[PBEsol (partly with r2SCAN force constants) + T-matrix and Boltzmann transport] diamond-cubic Ge (Fd-3m), interstitial Zn, neutral, 1e20 defects/cm³, 300 K, relaxation-time approximation (remark: the same calculation in r2SCAN missed its lab check; from a small supercell, whose images affect the defect strongly; the host's gap nearly or wholly closes in this functional; sensitive to a small gap between the defect's levels): frequency at which the cumulative κL reaches 50% of its total = 0.92 THz, Λph at 50% cumulative κph = 920 nm
[ωB97M-V//ωB97X-D3(BJ)] gas-phase reaction CrF₄⁻ → CrF₃⁻ + F (remark: not checked against measurements): dissociation energy at 0 K = 4.73 eV
[PBE0-D3(BJ)//ωB97X-D3(BJ)] the gas-phase ion-pair formation e⁻ + SnCl2(OH) → SnCl2⁺ + OH⁻ + e⁻ (remark: not checked against measurements): thermochemical threshold at 0 K = 10.09 eV
[optB88-vdW//rev-vdW-DF2] reaction Al(EtCp)Cl* → Al(EtCp)* + Cl* on Al/Co-terminated CoAl(110) (remark: this method puts whole depositions too far uphill): ΔE of reaction with adsorbates at infinite separation = 0.11 eV
[r2SCAN+rVV10] freestanding rutile-type TiO₂ (P42/mnm) nanosheet with (110) faces and a thickness of 4 cation layers, (2×1) cell, 2 HF(ads)/38 Å² on each side (remark: not checked against measurements): out-of-plane distance between metal-ion layers 1 and 2, numbered from each free surface and averaged over the two = 3.258 angstrom, out-of-plane distance between metal-ion layers 2 and 3, numbered from each free surface and averaged over the two = 3.268 angstrom
[LAK on r2SCAN geometries] amorphous In-Ga-Zn oxide (In:Ga:Zn = 1:3:6), Zn atom (bonded to 4 O; 3.83 Å from the defect) at an O vacancy holding one H (charge +1; as H on metal; the missing O was bonded to 1 Ga and 3 Zn; nearest metals Zn at 1.7 Å, Zn at 1.9 Å, Zn at 2.2 Å, Ga at 2.9 Å and Zn at 2.9 Å) (remark: such values missed their lab check; a learned potential made the glass): ⁶⁷Zn quadrupolar coupling constant C_Q = 36.2 MHz
[DD-r2SCAN] Si2N2O (Cmc21), Sb on Si's site, in its lowest form at each charge (remark: not checked against measurements): relaxation volume in charge state 0 = 10.6 Å3
[HSE06 on r2SCAN geometries] InGaZnO4 (R3m) with F on 2.78% of the O sites (1.4×10²¹ cm⁻³), crystal with Ga and Zn in separate layers, periodic array of neutral dopants, site beside 1 Ga and 3 Zn, at the undoped r2SCAN lattice, site symmetry m, no spin-orbit coupling (remark: not checked against measurements; another form is close in energy, and other methods may prefer it): electron Fermi energy (EF − Ec) with the donors replaced by host atoms and their electrons compensated by jellium = 1.374 eV
[rev-vdW-DF2] bond-breaking step that turns adsorbed CH₃CH₂CH₂CH₂ into adsorbed CH₃CH₂CH₂CH plus hydrogen adatom on Co/Si-terminated CoSi(100): TS C···H distance (bond cleavage) = 1.80 angstrom, imaginary frequency of the transition state (magnitude, rigid slab) = 488 cm^-1, Bader charge on the adsorbate in the transition state (net) = -0.83 e, ZPE correction to the forward barrier = -0.10 eV
[r2SCAN ΔSCF on r2SCAN+rVV10 geometries] bare Pnma-NiSi(010) (shortest cell edge along b), surface Si atom (bonded to 4 Ni, and to N of the adsorbate; 0.1 Å above the adsorbate-free surface's top heavy atom) beside adsorbed atomic N, coverage = 0.89/nm2 (remark: its lab check passed, but had no case like this; the thin slab distorts; the surface is metastable, as it has a lower form): Si 2p3/2 core-level binding energy (CLBE, Fermi-level reference, aligned to one measured peak) = 99.66 eV, binding energy offset of the silicon 2p3/2 photoemission peak from the substrate's own peak = 0.10 eV, initial-state term of ΔEB(Si 2p3/2) relative to the substrate line = 0.10 eV, final-state term of ΔEB(Si 2p3/2) relative to the substrate peak = 0.00 eV
[r2SCAN with half a core hole] amorphous In-Zn mixed oxide with a molar In-to-Zn ratio of 1:1, O atom (of those within 4 Å) whose 1s level changes most at an O vacancy (charge +2) (remark: such values missed their lab check; a learned potential made the glass; some sites aren't minima in HSE06; some sites include a lasting rearrangement of the glass): site-averaged O K-edge XANES onset energy (16 sites, 0.25 Mb cross-section criterion, 1 eV broadening, energy scale aligned with the measured ZnO peak) = 531.22 eV, min E_onset of the O K edge (16 sites, σ_abs = 0.25 Mb, broadening 1 eV, aligned to exp. ZnO peak) = 530.48 eV, onset energy E_onset of the O K absorption edge at 0.25 Mb (largest of 16 site values, 1 eV broadening, calibrated against the measured ZnO peak) = 531.89 eV, standard deviation (1σ) of the O K-edge absorption onset over 16 sites = 0.38 eV, ⟨E_onset⟩ of O K-edge XAS over the 6 sites bound to 2 In and 2 Zn (σ = 0.25 Mb, 1 eV smearing, energy scale set by the measured ZnO peak) = 531.35 eV, ⟨E_onset⟩ of O K-edge XAS over the 4 sites bound to 3 In and 1 Zn (σ = 0.25 Mb, 1 eV smearing, energy scale set by the measured ZnO peak) = 531.30 eV
[harmonic transition-state theory on RPBE//rev-vdW-DF2] CH₃C(CH)OH* dissociation to CH₃C(C)OH* + H* at the (211) surface of iridium: log10 of the forward rate constant in s⁻¹ at 200 °C = 5.3, log10 of the forward rate constant in s⁻¹ at 300 °C = 6.6, log10 of the forward rate constant in s⁻¹ at 400 °C = 7.6, log10 of the backward rate constant in site⁻¹ s⁻¹ at 300 °C and unit coverages = 4.4